Calculated properties

Within r²SCAN ΔSCF on r²SCAN+rVV10 geometries, a C atom (in CF2; bonded to 2 F, and to N of the surface) of reacted CF4 (split into CF2 (on N) and 2 × F (on Si)) on bare β-Si3N4(0001) (coverage 0.67 per nm²) (remark: its lab check passed, but had no case like this; the surface is metastable, as it has a lower form; other products may be lower; less sure, as electrons probably drifted into a level that the hole pulls down) is found to have a core-level C 1s binding energy (from the vacuum level of the adsorbate-free surface, calibrated to one measured line) of 296.36 eV.
Within r²SCAN+rVV10, a bilayer of GaSe-type In2SeTe (Se-In-In-Te from the bottom) sliding from AbbA BaaB to AbbA CbbC stacking (stacking listed bottom to top, anions in uppercase) (remark: not checked against measurements) is found to have a sliding barrier (out of AbbA BaaB stacking) of 19.48 meV per unit cell and a peak interlayer shear stress (out of AbbA CbbC stacking) of 302 MPa.
Within ωB97M-V/SMD//B3LYP-D4 with no outer waters, the aqueous conversion of [Mn(C5H7O2)(OH)(H2O)2] (distorted trigonal bipyramidal, sextet, ligand bound by 2 carbonyl O) to [Mn(C5H7O2)(OH)(H2O)] (tetrahedral, sextet, ligand bound by 2 carbonyl O) (balanced by liquid water; ligand, in any protonation state: acetylacetonate) (remark: not checked against measurements) is found to have a standard Gibbs energy change at 25 °C of 8.9 kJ/mol.
W on the Si site at the Σ11 (113)[11̄0] symmetric tilt grain boundary in fluorite NiSi₂ (solute in place of a boundary-plane Si atom, 1 per 0.72 nm²) was studied in r2SCAN meta-GGA (remark: not checked against measurements), where its segregation energy from its most stable form, off the lattice sites beside an empty Si site, in bulk NiSi2 (negative if bound) equals -0.75 eV.
Within r²SCAN+rVV10//rev-vdW-DF2, atomic I adsorbed on Ni/Si-terminated NiSi(111) precovered with 1.9 (EtCp) per nm² (1.54 nm² cell) (remark: the same calculation in rev-vdW-DF2 missed its lab check on clean surfaces; the clean surface's cell may differ in width) is found to have a change in adsorption energy from the clean surface (positive if weaker) of -0.09 eV.
Within r²SCAN+rVV10, a loss peak (mostly the O-H stretch of OH bonded to Hf; the lower in wavenumber of 2 such) in the infrared difference spectrum (after less before, reacting groups only, field normal to the surface, 20 cm-1 line width) of the step O-H* + O-Hf(OH)3* → (O)2Hf(OH)2* + H2O (earlier: HfCl4 binds at O-H and loses Cl as HCl, then H2O replaces the grafted group's Cl with OH, releasing HCl (three times)) on hydroxyl-terminated α-Al₂O₃(0001) (15.3 μ-OH/nm²) (simulation cell of 1.4 nm²) (remark: such values missed their lab check in r2SCAN+rVV10; the product may have lower forms) is found to have a harmonic wavenumber of 3837 cm-1.
The reaction O-SiH3* + glycol → O-SiH2(OCH2CH2OH)* + H2 (co-reactant's ligand exchange; following O-H* + SiH3(NiPr2) → O-SiH3* + HNiPr2; the grafted Si is bonded to one O of the surface) on α-cristobalite SiO2(101) with 4.9 single silanols per nm² (1.63 nm² cell) was studied in RPBE//r²SCAN+rVV10 (remark: r2SCAN+rVV10 missed its lab check on barriers; a higher saddle may lie on the way), where its activation barrier (from the adsorbed state) equals 1.50 eV, its transition-state energy (relative to the separated reactants) equals 1.27 eV and its reverse barrier (from the adsorbed products) equals 2.18 eV.
Within binary-encounter-Bethe (BEB) theory on G0W0 levels//ωB97X-D3(BJ), gaseous OSiMe3 (name: trimethylsiloxyl radical) (remark: not checked against measurements) is found to have an electron-impact ionization rate coefficient (Maxwellian electrons, kT = 2 eV) of 1.9e-16 m³/s, an electron-impact ionization rate coefficient (Maxwellian electrons, kT = 3 eV) of 2e-15 m³/s, an electron-impact ionization rate coefficient (Maxwellian electrons, kT = 5 eV) of 1.5e-14 m³/s and an electron-impact ionization rate coefficient (Maxwellian electrons, kT = 10 eV) of 9e-14 m³/s.
Within r2SCAN meta-GGA, Be on W's site in amorphous W64B20N16 (mean over sites) (remark: not checked against measurements; a learned potential made the glass) is found to have a substitution energy (against bulk Be and bulk W) of 0.51 eV.
Within HISS, interstitial O (Oᵢ) in ordered Hf₀.₅Zr₀.₅O₂ (space group Pc) (net magnetization 0 μB (q = +2), 1 μB (q = +1), metastable geometry for q = +2) (remark: a lower electronic state was found; one charge is never the lowest (negative U); such values missed their lab check) is found to have a relaxation energy (charge +2, from the geometry of charge +1) of 2.19 eV and a relaxation energy (charge +1, from the geometry of charge +2) of 4.87 eV.
the surface reaction WOF₄* → WF₄* + O* on silicon-terminated tetragonal WSi₂(112) precovered with 3.2 N(CH₃)₂/nm² (A = 1.24 nm²) was studied in RPBE//rev-vdW-DF2 (remark: the barrier may be too high, as the path starts above the reactants' lowest state; the surface itself rearranges; a lower path, on which other bonds change too, may exist; only an estimate, as no saddle converged; the clean surface's value is doubtful; further bonds break past the saddle), where its energy of the transition state less that on the clean surface, both relative to the gas equals 0.15 eV.
Within PBEsol on HSE06 geometries, an O vacancy (charge 0; 3.1 Å into the β-Ga2O3 from the interface; nearest its centre are Ga at 1.5 Å, Ga at 2.0 Å and Ga at 2.1 Å) in a stack of Al₂O₃ (amorphous) on Ga₂O₃(2̄01) (β phase) (remark: atoms' shifts narrowly missed their lab check; one small model of the interface; the glass has partly ordered) is found to have an initial-state Ga 2p binding-energy shift caused by the defect (one atom 3.4 Å from the defect's centre, the higher in value of 2 sorts there) of 0.15 eV.
the gas-phase reaction WO₂ClI + HI → WO₂I₂ + HCl was studied in transition-state theory with Eckart tunneling on PBE0-D3(BJ)//ωB97X-D3(BJ) (remark: the same calculation in ωB97M-V missed its lab check on rates), where its log10 of the rate constant in cm³ molecule⁻¹ s⁻¹ (100 °C, high-pressure limit) equals -20.9, its log10 of the rate constant in cm³ molecule⁻¹ s⁻¹ (200 °C, high-pressure limit) equals -19.4, its log10 of the rate constant in cm³ molecule⁻¹ s⁻¹ (300 °C, high-pressure limit) equals -18.4 and its log10 of the rate constant in cm³ molecule⁻¹ s⁻¹ (400 °C, high-pressure limit) equals -17.6.
Within PBEsol ΔSCF on r²SCAN geometries, Sc replacing Ga adjacent to Be replacing Ga (Sc_Ga–Be_Ga) in wurtzite gallium nitride (space group P6₃mc) (charge -1, atom: Sc with 4 N at 2.04 to 2.11 Å, part of the defect) (remark: such values missed their lab check, which had only other elements) is found to have a core-level Sc 2p binding-energy shift (relative to Sc on Ga's site at charge 0) of -0.43 eV.
Within HISS, interstitial C adjacent to a substitutional Te dopant (Cᵢ–Te_Si) in diamond cubic silicon (total spin moment of 0 μB in the +2 charge state and 1 μB in the +1 charge state) (remark: this method missed its lab check) is found to have a transition level above valence band (+2/+1) of 0.47 eV and a transition level below conduction band (+2/+1) of 0.95 eV.
Zr replacing La adjacent to Al replacing La (Zr_La–Al_La) in hexagonal lanthana (spin-1/2 center with charge 0, near-Cs symmetry) was studied in r²SCAN on HSE06 geometries (remark: this charge is never the stable one), where its net spin on all the Al atoms equals 0.01 electrons, its net spin on all the La atoms equals 0.19 electrons, its net spin on all the O atoms equals 0.35 electrons and its net spin on all the Zr atoms equals 0.44 electrons.
Interstitial H adjacent to Li replacing Mg (Hᵢ–Li_Mg) in magnesium oxide (space group Fm3̄m) (charge -1, spin 1/2, about C3v symmetry, nucleus: Li with 1 H at 1.69 Å and 3 O at 2.00 Å, part of the defect, 1.69 Å from the atom with the most spin) was studied in PBEsol on HSE06 geometries (remark: this charge is never the stable one), where its isotropic ⁷Li hyperfine coupling a equals 19.0 MHz, its axial ⁷Li hyperfine coupling b (A∥ = a + 2b) equals 3.78 MHz, its quadrupole coupling eQVzz/h of ⁷Li equals -0.03 MHz and its net spin on the atom (in its Voronoi cell) equals 0.014 electrons.
Within rev-vdW-DF2, Mo(N(CH3)2)4 adsorbed on Si-terminated tetragonal MoSi2(112) precovered with 4.8 H per nm² (A = 1.65 nm²) (remark: this method missed its lab check on clean surfaces) is found to have an adsorption energy (negative if bound) of -3.20 eV.
a 4-atom Sn cluster on Mo(110), with half a layer of O in threefold hollows (2×1) (lowest flat-lying form) was studied in r²SCAN+rVV10, where its shortest Sn-Sn distance within the cluster equals 2.91 Å, its shortest distance to a surface O atom equals 2.15 Å, its net Bader charge on the cluster equals 1.45 e, its net Hirshfeld spin moment on the cluster equals 0.0 μB and its adhesion energy against the free cluster frozen in this shape (positive if bound) equals 7.49 eV.
Within r²SCAN+rVV10//rev-vdW-DF2, Ir(100) with adsorbed COOH (remark: the same calculation in rev-vdW-DF2 missed its lab check) is found to have a formation energy (against H2O(g), CH4(g) and H2(g)) of 0.85 eV.
Mn replacing Zr (Mn_Zr) in monoclinic zirconium dioxide (charge +2, spin 1/2, about C1 symmetry, nucleus: Mn with 6 O at 1.84 to 2.00 Å, part of the defect and with the most spin) was studied in DD-PBE0 on HSE06 geometries (remark: transition-metal guests' couplings missed their lab check; the ground state is unsure; may be spin-contaminated; the orbital term is left out, and may be large), where its isotropic ⁵⁵Mn hyperfine coupling a equals -339 MHz and its axial ⁵⁵Mn hyperfine coupling b (A∥ = a + 2b) equals 17.0 MHz.
Within r²SCAN-D4/SMD//B3LYP-D4, the aqueous oxidation of the Si-P bond of SiH2(OH)-PH2 (a cluster model of phosphorus-doped silicon) by peracetic acid with HF (explicit solvation +3 H2O, 1 M etchant, components pre-bound, alternative to the lowest path located, stepwise oxidation) (remark: this method missed its lab check; the vibrations don't confirm a saddle) is found to have a Gibbs energy barrier at 25 °C (largest rise from the reactants or any minimum reached first) of 41.3 kJ/mol.
Within r2SCAN meta-GGA, interstitial Mo (Moᵢ) in zircon-type hafnium silicate (at the lowest point of the migration energy curve) (remark: not checked against measurements) is found to have a relaxation volume (charge +2, Fermi level at the valence band top) of 12.5 Å³ and a relaxation volume (charge +2, Fermi level at the conduction band bottom) of 20.5 Å³.
A C atom (in C5MoO5; bonded to O and Mo) of reacted Mo(CO)6 (split into C5MoO5 (on Pt) and CO (on Pt)) on bare Pt(111) (coverage 0.94 per nm²) was studied in RPBE ΔSCF on r²SCAN+rVV10 geometries (remark: its lab check passed, but had no case like this; other products may be lower; a charge-transfer final state, so the main line may lie higher), where its core-level C 1s binding energy (from the Fermi level, calibrated to one measured line) equals 285.64 eV.
S-adsorbed Cu(100) (θ = 11.8 S/nm², initially adsorbate-free surface) (cell area 1.01 nm²) was studied in r²SCAN+rVV10 (remark: a rebuilt layer, which a real surface needn't reach; this method missed its lab check on level shifts), where its work function equals 5.44 eV and its change in work function from the unmodified surface equals 0.84 eV.
Within binary-encounter-Bethe (BEB) theory on Hartree-Fock orbitals with an ωB97M-V threshold, gaseous InMe2(NH2) (name: amidodimethylindium) (remark: not checked against measurements) is found to have an electron-impact ionization rate coefficient (Maxwellian electrons, kT = 2 eV) of 4.3e-16 m³/s, an electron-impact ionization rate coefficient (Maxwellian electrons, kT = 3 eV) of 3.1e-15 m³/s and an electron-impact ionization rate coefficient (Maxwellian electrons, kT = 5 eV) of 1.8e-14 m³/s.
An O atom (bonded to 1 Ga and 3 Zn at 1.86 to 2.06 Å) in amorphous indium gallium zinc oxide with an atomic ratio of In:Ga:Zn = 3:1:1 (defect-free, melt-quenched sample 5) was studied in r²SCAN with semicore states (remark: such values missed their lab check; a learned potential made the glass), where its quadrupole coupling C_Q of ¹⁷O equals -2.96 MHz.
The recoil ejection of H from the surface of initially bare W(110), then modified (added H: 1.2 per nm²) (kick along the outward normal to the H atom, which has 3 H-W bonds to the surface and is outermost, 0.85 nm² cell at 0 K) was studied in r²SCAN+rVV10 on r²SCAN geometries (remark: the same calculation in r2SCAN missed its lab check on differences between elements' cohesive energies), where its frozen-atom removal energy (to take neutral H far away with every atom frozen) equals 3.20 eV.
Within PBE0-D3(BJ)//ωB97X-D3(BJ), the metathesis reaction SiH₂F₂ + BH₃ → SiH₃F + BH₂F in the gas phase (remark: not checked against measurements) is found to have an activation enthalpy at 298 K (from separated reactants, singlet path) of 33.0 kJ/mol.
Within rev-vdW-DF2, loss of one Br atom from adsorbed SiBr₂I₂ to the surface, forming SiBrI₂* and Br*, on Si-terminated Mo₅Si₃(110) (remark: not checked against measurements) is found to have a reaction energy (each species adsorbed separately) of -0.41 eV.
Within r²SCAN+rVV10, a free-standing (111) film of 6 cation layers cut from polar orthorhombic (Pca21) ZrO2 (polar axis c, with 1 × (OH⁻ added on the positive face and H⁺ added on the negative face), doped with 1 Al for Zr and 1 interstitial H per 46 Å² cell, dopants in the outermost cation layer at the polarization's negative face) (remark: not checked against measurements; includes a lasting rearrangement of the host) is found to have a solution energy (taking up corundum and H2O and giving off monoclinic ZrO2) of -0.176 eV per Al.
Within r2SCAN meta-GGA, an O atom (bonded to 1 Ga and 2 Zn; 3.77 Å from the defect) at an O vacancy holding one H (charge +1; as H on metal; the missing O was bonded to 1 Ga and 3 Zn; nearest metals Zn at 1.7 Å, Zn at 2.3 Å, Zn at 2.5 Å, Zn at 2.6 Å and Ga at 3.3 Å) in gallium zinc oxide (amorphous, 1 Ga per 2 Zn) (remark: not checked against measurements; a learned potential made the glass; includes a lasting rearrangement of the glass; without the cell's charged background, about 0.2 eV higher per unit of positive charge; with the core hole its sign may differ) is found to have an initial-state O 1s binding-energy shift (relative to its element's mean in the defect-free film) of -0.05 eV and an initial-state O 1s binding-energy shift (relative to the same atom without the defect) of 0.35 eV.